r2SCAN+D3(BJ) predicts that monoclinic C6H7N3O3 (space group No. 14) ((001)-plane biaxial strain: +1.6%) has a unit-cell parameter a of 9.168 Å, a cell parameter along the b axis of 11.40 Å, a lattice parameter c of 6.546 Å, a crystallographic density Dx of 1.643 g/cc, an average nearest-neighbor distance ⟨dNN⟩ of 1.130 Å and a shortest bond length from N to its first coordination sphere of 1.028 Å.

r2SCAN meta-GGA gives rhombohedral scandium magnesium zinc nitride (Sc6MgZnN2) (space group No. 155) a crystallographic density Dx of 3.634 g/cc, an average nearest-neighbor distance ⟨dNN⟩ of 2.391 Å, a unit-cell parameter a of 6.300 Å, a lattice parameter c of 15.45 Å and an average Mg-site bond length (3 nearest neighbors) of 3.052 Å.